Simulation summary

1. [Pd(C6H4N3)(H2O)3]+ (solvent: water), square planar, singlet, ligand bound by 1 ring N; ligand, in any protonation state: benzotriazole: B3LYP-D4/C-PCM with 12 explicit outer waters mean bond length from Pd to the ligand's ring N 1.970 Å, mean bond length from Pd to water 2.053 Å, number of hydrogen bonds donated to the outer waters 4, number of hydrogen bonds accepted from the outer waters 3
2. gas-phase dissociative ionization e⁻ + SiCl2(NEtMe) → SiCl2 + NEtMe⁺ (rearranged) + 2 e⁻: PBE0-D3(BJ)//ωB97X-D3(BJ) (remark: not checked against measurements) thermochemical threshold energy at 0 K 7.58 eV
3. OH-terminated a-MoO3 (4.1 OH/nm²) as a model for molybdenum native oxide, tris(acetylacetonato)ruthenium adsorbed, 1.46 nm² cell, gas at 10 Pa: transition-state theory on optB88-vdW//r2SCAN+rVV10 (remark: not checked against measurements; an electron probably moves on adsorption; one patch of a glass that a learned potential made; the adsorbed molecule is an ion) log10 of the equilibrium fractional coverage by the intact molecule, ignoring reactions (250 °C) 0.0
4. Zn(C2H5)(dmap) adsorbed on Cu(111), dmap: 1-dimethylamino-2-propoxide: RPBE//rev-vdW-DF2 (remark: the same calculation in rev-vdW-DF2 missed its lab check) adsorption energy (negative if bound) 0.15 eV, formation energy (against Zn(s), CH4(g), H2O(g), NH3(g) and H2(g)) 7.84 eV
5. gaseous Ti(NH3), name: amminetitanium: ωB97M-V without VV10//ωB97X-D3(BJ) dipole moment 4.38 D
6. Al(111) with one Al atom 2.4 Å below the surface replaced by Ni: rev-vdW-DF2 (remark: this method missed its lab check on pure metals) substitution energy (Ni taken from ferromagnetic solid Ni, Al returned to solid Al) -0.64 eV, segregation energy (from the like site 4.7 Å deep, negative if this site is favored) 0.07 eV
7. clean (01-12)-oriented α-Fe2O3 slab, reaction Fe(acac)* + Hacac(g) → Fe(acac)2* + H* (on O) at a top Fe atom (originally bonded to 5 O), 1.35 nm² cell: r2SCAN+rVV10 (remark: not checked against measurements; a state may be metastable; crowded by its periodic images) reaction energy of the ligand's uptake -1.00 eV
8. amorphous In-Ga-Zn oxide (In:Ga:Zn = 1:4:1), Ga atom (bonded to 4 O; 2.46 Å from the defect) at interstitial H (charge -1; as a hydroxyl; nearest metals Ga at 2.4 Å, Ga at 2.4 Å, Ga at 2.5 Å, In at 2.7 Å and In at 2.9 Å): HSE06 on r2SCAN geometries (remark: such values missed their lab check; a learned potential made the glass; metals trap two of the electrons, and in HSE06 such forms are almost never as stable as charge +1; includes a lasting rearrangement of the glass; the sign means little, as η is near 1) quadrupole coupling C_Q of ⁷¹Ga 15.2 MHz
9. the gas-phase dissociation AlH(CF3) → AlH + CF3: ωB97M-V//ωB97X-D3(BJ) (remark: not checked against measurements) bond dissociation energy at 0 K 1.81 eV
10. gaseous SOBr⁻, triplet, anion of: bromooxosulfur: PBE0-D3(BJ)//ωB97X-D3(BJ) (remark: a ground state's spin is unsure) electronic energy of the singlet relative to the triplet 0.13 eV
11. bare TiN(100), reaction [C2H5O]* + Mo(PhEt)2 → [C2H5O]Mo(PhEt)* + PhEt (Mo(PhEt)2 = bis(ethylbenzene)molybdenum) at a full inhibitor layer of ethanol (bound by EtOH → C2H5O* + ½ H2; 6.7 per nm²), less one molecule per cell,, 1.78 nm² cell, gas at 10 Pa: transition-state theory on optB88-vdW//r2SCAN+rVV10 (remark: not checked against measurements; an unconfirmed saddle; the separated products may be too high; with estimated vibrations) log10 of the net rate per site in s⁻¹, ignoring competing reactions (150 °C) -18.7, log10 of the net rate per site in s⁻¹, ignoring competing reactions (250 °C) -15.5, log10 of the net rate per site in s⁻¹, ignoring competing reactions (350 °C) -13.3
12. TiCl4 on θ-TaN(0001) capped by one full layer of NH standing in for the next N layer, coverage 1.12 per nm², intact: rev-vdW-DF2 (remark: not checked against measurements; an idealized termination) adsorption energy (negative if bound) -0.76 eV
13. amorphous phase of In-Ga-Zn-O with 5:1:6 cation stoichiometry, O atom (bonded to 1 In and 3 Zn; 3.38 Å from the defect) at an O vacancy (charge +2; the missing O was bonded to 1 In, 1 Ga and 2 Zn; nearest metals Zn at 2.0 Å, Ga at 2.1 Å, In at 2.3 Å, Zn at 2.8 Å and Zn at 3.0 Å): DFT-r2SCAN (remark: not checked against measurements; a learned potential made the glass; without the cell's charged background, about 0.2 eV higher per unit of positive charge; with the core hole its sign may differ) initial-state O 1s binding-energy shift (relative to its element's mean in the defect-free film) 0.22 eV, initial-state O 1s binding-energy shift (relative to the same atom without the defect) 0.18 eV
14. amorphous phase of In-Ga-Zn-O with 3:1:1 cation stoichiometry, O atom (of a hydroxyl; neighbours In at 2.27 Å (which has 6 O), In at 2.28 Å (6 O), In at 2.62 Å (6 O); H at 0.972 Å; 0.97 Å from the defect) at interstitial H (charge +1; as a hydroxyl; nearest metals In at 2.6 Å, In at 2.6 Å, In at 3.0 Å, Ga at 3.2 Å and In at 3.8 Å): LAK with a full core hole on r2SCAN geometries (remark: such values missed their lab check; a learned potential made the glass) shift of the onset of the O K-edge absorption (relative to the same atom without the defect) 1.72 eV, shift of the centroid of the O K-edge absorption (relative to the same atom without the defect) 0.71 eV
15. methylated amorphous SiO2 (a model of SiOCH), with 2.8 Si-CH3 and 1.4 OH per nm², reaction O-[C3H9Si]* + Hf(NMe2)4 → O-Hf(NMe2)3* + [C3H9Si]NMe2 (Hf(NMe2)4 = tetrakis(dimethylamido)hafnium) at a full inhibitor layer of (dimethylamino)trimethylsilane (bound by SiMe3(NMe2) + H* → SiC3H9* + C2H7N; 0.7 per nm²), 1.45 nm² cell: optB88-vdW//r2SCAN+rVV10 (remark: not checked against measurements; one patch of a glass that a learned potential made; the slab may have a lower form) reaction energy (from the separated reactants to the adsorbed products) -0.99 eV, reaction energy (from the separated reactants to the separated products) -0.66 eV
16. Re(0001) with 1.0 Cl/nm² on the terrace, etch step *ReCl + *Cl → ReCl2(g) (the Re is an adatom, and takes Cl from the terrace), 1.05 nm² cell: r2SCAN+rVV10 zero-point correction to the activation barrier -0.02 eV
17. surface reaction CH2C(CH)CH2_ads → CH2CCH2_ads + CH_ads at the Al/Ir-terminated (110) surface of IrAl: rev-vdW-DF2 C-C distance in the transition state (breaking bond) 2.27 Å, magnitude of the transition state's imaginary frequency (rigid slab) 78 cm-1, net Bader charge on the adsorbate in the transition state -1.14 e, zero-point correction to the forward barrier -0.12 eV
18. second intermediate in the aqueous cleavage of the B-N bond of B(OH)2-NHSiH3 (a cluster model of SiBN) by acid hydrolysis with H3O⁺, 3 further explicit waters, etchant at 1 mol/L, associative path; at this point: adduct: B3LYP-D4/C-PCM B-N distance (bond to the leaving group) 1.654 Å
19. Σ65 (970)[001] symmetric tilt grain boundary in bcc Ta: PBEsol + Landauer transport (remark: the same calculation in r2SCAN missed its lab check) specific resistance 0.473 fΩ m², mean electron reflection probability 45.6 %, Landauer conductance per area 0.9629 ×10¹⁵ S/m²
20. a-HfO2 (6.7 OH/nm²), reaction O-H* + Hf(MeCp)2Me2 → O-Hf(MeCp)Me2* + MeCpH (Hf(MeCp)2Me2 = dimethylbis(methylcyclopentadienyl)hafnium) at a full inhibitor layer of butanethiol (bound by BuSH + OH* → C4H9S* + H2O; 3.3 per nm²), less one molecule per cell,, 1.19 nm² cell: HSE06-D3(BJ)//r2SCAN+rVV10 (remark: not checked against measurements; one patch of a glass that a learned potential made; the separated products may be too high) reaction energy (from the separated reactants to the separated products) -0.53 eV
21. gas-phase dissociative electron attachment e⁻ + BCl(NEtMe) → BCl⁻ + NEtMe: ωB97M-V//ωB97X-D3(BJ) (remark: not checked against measurements) thermochemical threshold energy at 0 K 3.65 eV
22. the gas-phase dissociative electron attachment e⁻ + AlMe(NiPr2) → AlMe + NiPr2⁻: ωB97M-V//ωB97X-D3(BJ) (remark: not checked against measurements) thermochemical threshold energy at 0 K 1.41 eV
23. amorphous phase of In-Ga-Zn-O with 2:1:1 cation stoichiometry, O atom (bonded to 3 In and 1 Zn; 3.82 Å from the defect) at an O vacancy (charge +2; the missing O was bonded to 1 In and 2 Ga; nearest metals In at 2.0 Å, Ga at 2.6 Å, Ga at 2.7 Å, Zn at 3.1 Å and Zn at 3.3 Å): DFT-r2SCAN (remark: not checked against measurements; a learned potential made the glass; without the cell's charged background, about 0.2 eV higher per unit of positive charge; with the core hole its sign may differ) initial-state O 1s binding-energy shift (relative to its element's mean in the defect-free film) -0.34 eV, initial-state O 1s binding-energy shift (relative to the same atom without the defect) 0.01 eV
24. a-Ta2O5 (4.7 OH/nm²), reaction AcOH → OAc* + H* (by O-H scission; AcOH = acetic acid), 1.27 nm² cell: r2SCAN+rVV10 (remark: one patch of a glass that a learned potential made; the slab has a lower form) H-O distance at the transition state (a bond that the reaction forms) 1.23 Å, O-Ta distance at the transition state (a bond that the reaction forms) 2.10 Å, O-H distance at the transition state (a bond that the reaction breaks) 1.18 Å, lower bound on the transition state's imaginary frequency 331 cm-1
25. the reaction CH2CHC(O)CHCHCHC* + O* → CH2CHC(O)CHCCHC* + OH* on Ni(111): RPBE//rev-vdW-DF2 (remark: not checked against measurements; close to its periodic image, so may depend on the cell's size) reaction energy (each species adsorbed separately) 0.43 eV
26. the reaction Ti(N(CH3)2)2Cl2(g) + 11/3 Al(C2H5)3(g) → Al3Ti(s) + 2/3 AlCl3(g) + 2 CH3NCH2(g) + 11 C2H4(g) + 13/2 H2(g): ωB97M-V with measured sublimation enthalpies and rev-vdW-DF2's formation energy of the solid (remark: this method missed its lab check) reaction enthalpy at 298 K 10.63 eV
27. Ni at the Mo(110)/α-quartz SiO2(0001) coincidence interface with O-terminated SiO2, one solute atom per 1.19 nm², matched at 17:6 surface cells, rotated by 4.7°, SiO2 strained by -0.9% and -4.3%: DFT-r2SCAN (remark: not checked against measurements; an idealized interface, with no sites tried inside the SiO2; the partner has distorted; the conductor would break within itself first; the fracture surfaces are metastable; the bare oxygen-rich face may have a lower form) free-surface segregation energy from a substitutional site in bulk Mo (negative if bound) (solute on the Mo fracture surface) -2.32 eV
28. the gas-phase reaction SCl → S + Cl: a collision-limit estimate on ωB97M-V//PBE0-D3(BJ) (remark: not checked against measurements) log10 of an upper bound on the high-pressure rate constant in s⁻¹ (200 °C) -17.1, log10 of an upper bound on the high-pressure rate constant in s⁻¹ (300 °C) -11.5, log10 of an upper bound on the high-pressure rate constant in s⁻¹ (400 °C) -7.6
29. hydroxylated ZrO2(-111) in the monoclinic phase, with 4.5 bridging OH/nm², Mo(C6H6)2 adsorbed, 1.33 nm² cell, gas at 10 Pa: transition-state theory on HSE06-D3(BJ)//r2SCAN+rVV10 (remark: not checked against measurements; a structure isn't fully relaxed) log10 of the equilibrium fractional coverage by the intact molecule, ignoring reactions (250 °C) -2.9
30. RhCp adsorbed on Rh(111): RPBE//rev-vdW-DF2 (remark: the same calculation in rev-vdW-DF2 missed its lab check) formation energy (against Rh(s), CH4(g) and H2(g)) 6.22 eV
31. carbon (space group Fd-3m, cubic), argon in an interstitial position, in the growth that favours it most, with chemical potentials relative to the elements of 0 eV for Ar: r2SCAN with HSE06 band edges (remark: a lower state may be missing; not checked against measurements) formation energy with Fermi level at valence band top (charge +1) 26.16 eV, formation energy with Fermi level at valence band top (charge 0) 27.71 eV, formation energy with Fermi level at valence band top (charge -1) 33.37 eV, formation energy with Fermi level in mid gap 27.71 eV
32. cubic SrTiO3 (space group Pm-3m), interstitial W: r2SCAN with HSE06 band edges (remark: a lower state may be missing; spin-orbit coupling matters here, and is left out; less sure for a partly filled d or f shell; the host's gap is unsure) transition level above valence band (+5/+4) 2.71 eV, transition level below conduction band (+5/+4) 0.62 eV, transition level above valence band (+4/+1) 2.88 eV, transition level below conduction band (+4/+1) 0.45 eV, transition level above valence band (+1/0) 3.05 eV, transition level below conduction band (+1/0) 0.28 eV